## Na6CoS4 in No. 186
DFT (r2SCAN) results
average Bader volume per Na atom: 9.9 Å3
average Bader volume per Co atom: 12.9 Å3
average Bader volume per S atom: 39.5 Å3

## Mg2PtGe2 in C2/m
DFT (r2SCAN) results
average Bader volume per Mg atom: 6.4 Å3
average Bader volume per Pt atom: 28.9 Å3
average Bader volume per Ge atom: 24.6 Å3

## CuAg4Au5 in P4/mmm
DFT (r2SCAN) results
average Bader volume per Cu atom: 10.9 Å3
average Bader volume per Ag atom: 15.8 Å3
average Bader volume per Au atom: 18.8 Å3

## Tl2Sc2HfTe6 in C2/m
r2SCAN+rVV10 results
average Bader volume per Tl atom: 31.8 Å3
average Bader volume per Sc atom: 11.9 Å3
average Bader volume per Hf atom: 15.1 Å3
average Bader volume per Te atom: 42.4 Å3

## La4CoAg in No. 15
DFT (r2SCAN) results
average Bader volume per La atom: 30.3 Å3
average Bader volume per Co atom: 22.3 Å3
average Bader volume per Ag atom: 34.8 Å3

## Ti5Rh4In in P4/mmm
DFT (r2SCAN) results
average Bader volume per Ti atom: 10.5 Å3
average Bader volume per Rh atom: 20.1 Å3
average Bader volume per In atom: 24.4 Å3

## C16H26Cl2N4O4Pt in No. 2
r2SCAN+rVV10 results
average Bader volume per N atom: 9.5 Å3
average Bader volume per H atom: 6.1 Å3
average Bader volume per Pt atom: 13.3 Å3
average Bader volume per C atom: 8.0 Å3
average Bader volume per O atom: 16.0 Å3
average Bader volume per Cl atom: 32.7 Å3

## Ag2Mg(CO3)2 in C2/m
DFT (r2SCAN) results
average Bader volume per Ag atom: 17.5 Å3
average Bader volume per Mg atom: 4.6 Å3
average Bader volume per C atom: 2.9 Å3
average Bader volume per O atom: 12.7 Å3

## La2PdZn4Si3 in No. 115
DFT (r2SCAN) results
average Bader volume per La atom: 21.8 Å3
average Bader volume per Pd atom: 20.6 Å3
average Bader volume per Zn atom: 15.0 Å3
average Bader volume per Si atom: 20.8 Å3

## YSc5Sb6 in No. 12
r2SCAN+rVV10 results
average Bader volume per Y atom: 16.2 Å3
average Bader volume per Sc atom: 12.3 Å3
average Bader volume per Sb atom: 38.8 Å3

## C13H15FN2O3 in No. 2
r2SCAN+rVV10 results
average Bader volume per C atom: 8.8 Å3
average Bader volume per H atom: 6.3 Å3
average Bader volume per O atom: 16.6 Å3
average Bader volume per N atom: 8.8 Å3
average Bader volume per F atom: 14.5 Å3

## Y2IrGa3 in P63/mmc
DFT (r2SCAN) results
average Bader volume per Y atom: 15.8 Å3
average Bader volume per Ir atom: 25.4 Å3
average Bader volume per Ga atom: 18.1 Å3

## LaCrAl4 in No. 51
DFT (r2SCAN) results
average Bader volume per La atom: 23.4 Å3
average Bader volume per Cr atom: 22.4 Å3
average Bader volume per Al atom: 17.7 Å3

## HfFe4Ga in No. 216
DFT (r2SCAN) results
average Bader volume per Hf atom: 13.6 Å3
average Bader volume per Fe atom: 13.1 Å3
average Bader volume per Ga atom: 15.2 Å3

## Ti3TaRu4 in No. 139
DFT (r2SCAN) results
average Bader volume per Ti atom: 9.2 Å3
average Bader volume per Ta atom: 13.3 Å3
average Bader volume per Ru atom: 19.3 Å3

## Pd14CuAs in No. 38
DFT (r2SCAN) results
average Bader volume per Pd atom: 15.1 Å3
average Bader volume per Cu atom: 11.0 Å3
average Bader volume per As atom: 14.2 Å3

## C4H10Cl4MoO2 in No. 9
r2SCAN+rVV10 results
average Bader volume per Mo atom: 12.2 Å3
average Bader volume per H atom: 6.2 Å3
average Bader volume per C atom: 8.3 Å3
average Bader volume per O atom: 10.8 Å3
average Bader volume per Cl atom: 31.8 Å3

## ScFe6Sn6 in No. 191
DFT (r2SCAN) results
average Bader volume per Sc atom: 12.1 Å3
average Bader volume per Fe atom: 13.5 Å3
average Bader volume per Sn atom: 21.6 Å3

## BaMn2O(PO4)2 in C2
r2SCAN+U results
average Bader volume per Ba atom: 24.8 Å3
average Bader volume per Mn atom: 9.5 Å3
average Bader volume per P atom: 2.8 Å3
average Bader volume per O atom: 15.2 Å3

## C17H16Br2N2O2Zn in No. 2
r2SCAN+rVV10 results
average Bader volume per N atom: 12.0 Å3
average Bader volume per H atom: 6.5 Å3
average Bader volume per Zn atom: 10.9 Å3
average Bader volume per C atom: 9.2 Å3
average Bader volume per O atom: 15.0 Å3
average Bader volume per Br atom: 36.8 Å3

## ScPtGaGe in No. 36
DFT (r2SCAN) results
average Bader volume per Sc atom: 11.4 Å3
average Bader volume per Pt atom: 23.2 Å3
average Bader volume per Ga atom: 15.2 Å3
average Bader volume per Ge atom: 17.9 Å3

## CaAl2Te4 in Cccm
r2SCAN+rVV10 results
average Bader volume per Ca atom: 16.1 Å3
average Bader volume per Al atom: 8.0 Å3
average Bader volume per Te atom: 46.4 Å3

## Zn2SnTe4 in P-42m
r2SCAN+rVV10 results
average Bader volume per Zn atom: 17.1 Å3
average Bader volume per Sn atom: 25.8 Å3
average Bader volume per Te atom: 40.0 Å3

## BaAg4Au8 in I4/mmm
DFT (r2SCAN) results
average Bader volume per Ba atom: 23.7 Å3
average Bader volume per Ag atom: 16.2 Å3
average Bader volume per Au atom: 20.9 Å3

## Ag2SbTe2Se in No. 36
r2SCAN+rVV10 results
average Bader volume per Ag atom: 23.5 Å3
average Bader volume per Sb atom: 28.5 Å3
average Bader volume per Te atom: 35.1 Å3
average Bader volume per Se atom: 30.1 Å3

## (NH4)2PO3F in Pna21
r2SCAN+rVV10 results
average Bader volume per N atom: 16.8 Å3
average Bader volume per H atom: 2.5 Å3
average Bader volume per P atom: 3.0 Å3
average Bader volume per O atom: 18.3 Å3
average Bader volume per F atom: 16.4 Å3

## Zr2NiAs in No. 38
DFT (r2SCAN) results
average Bader volume per Zr atom: 15.4 Å3
average Bader volume per Ni atom: 17.9 Å3
average Bader volume per As atom: 21.9 Å3

## TlBa2BiS5 in No. 36
r2SCAN+rVV10 results
average Bader volume per Tl atom: 22.8 Å3
average Bader volume per Ba atom: 26.1 Å3
average Bader volume per Bi atom: 22.3 Å3
average Bader volume per S atom: 29.7 Å3

## Y5Mg2Fe2 in No. 64
DFT (r2SCAN) results
average Bader volume per Y atom: 21.6 Å3
average Bader volume per Mg atom: 35.9 Å3
average Bader volume per Fe atom: 29.1 Å3

## Sc3RhInAl2Ge2 in Amm2
DFT (r2SCAN) results
average Bader volume per Sc atom: 11.8 Å3
average Bader volume per Rh atom: 29.9 Å3
average Bader volume per In atom: 21.4 Å3
average Bader volume per Al atom: 9.4 Å3
average Bader volume per Ge atom: 28.7 Å3

## CaScAg6 in C2/m
DFT (r2SCAN) results
average Bader volume per Ca atom: 12.8 Å3
average Bader volume per Sc atom: 11.5 Å3
average Bader volume per Ag atom: 21.5 Å3

## Rh4PdAl5 in No. 123
DFT (r2SCAN) results
average Bader volume per Rh atom: 21.6 Å3
average Bader volume per Pd atom: 21.1 Å3
average Bader volume per Al atom: 5.3 Å3